orthorhombic V3HfSi8 (Amm2) (uniaxial [001] strain of +1.5%) was studied in DFT-PBEsol, where its cell volume per atom equals 13.6 Å³ per atom.

Within DFT-PBE, trigonal Mg6S3Te2Se (P31m) is found to have a static dielectric constant ε0 of 7.8.

Within DFT-PBEsol, stannite-type HgCu2SiTe4 ((001) in-plane biaxial strain of -3.6%) is found to have a unit-cell edge length a of 5.882 Å, a unit cell dimension c of 12.30 Å, a ρ_calc of 6.759 g/cm³, a mean nearest-neighbor separation of 2.556 Å, a shortest Hg–X distance (X in the first shell) of 2.784 Å and a maximum distance from Hg to its first-shell neighbors of 2.784 Å. Experimentally, unstrained HgCu2SiTe4 (tetragonal, I-42m) has a = 6.095 Å and a density of 6.5416 g/cm³ (calculated from X-ray cell).

Within DFT-PBEsol, rhombohedral Al2NP (R3m) ((0001) in-plane biaxial strain of +1.2%) is found to have a strain energy Es of 2.416 meV per atom and an average in-plane stress (tensile positive) of 2.298 GPa.